Calculated properties

the reaction AlH3(N(CH3)3)* → AlH2(N(CH3)3)* + H* on Al/Co-terminated CoAl(110) precovered with 14.3 Al per nm², 0.91 nm² cell / RPBE//rev-vdW-DF2 (remark: the barrier may be too high, as the path starts above the reactants' lowest state) / activation barrier from the adsorbed reactant: 0.56 eV / energy of the transition state relative to the gas-phase reactant: -0.42 eV / energy of the transition state less that on the clean surface, both relative to the gas: 2.02 eV
a-SiO2 with 4.1 surface OH sites per nm², band of the symmetric C-H stretch of CH2 bonded to C and O (mixed with the symmetric C-H stretch of CH3 bonded to C; one mode per cell) at the reacting site after the step O-H* + SiMe3(OEt) → O-SiMe2(OEt)* + CH4, 1.5 nm² per periodic cell / r2SCAN+rVV10 (remark: such values missed their lab check in r2SCAN+rVV10; one small patch, and a learned potential made the glass; the product may have lower forms) / harmonic wavenumber: 3021 cm-1 / anharmonic wavenumber (Morse estimate): 2894 cm-1 / harmonic wavenumber with D in place of H: 2200 cm-1